DFT results

r2SCAN meta-GGA gives PbRhSr(2 0 1) (Pnma, #62) a work function of 3.06 eV.
HSE06 hybrid DFT gives Zn₂SrK₂O₄ (C2/m, #12) a calculated band gap of 3.52 eV.
r2SCAN meta-GGA gives Al₃CuP₂Se₂ (P4̄m2, #115) a calculated band gap of 1.20 eV.
r2SCAN meta-GGA gives Ba4LaO5 (R-3m) a volume of 20.2 Å³/atom.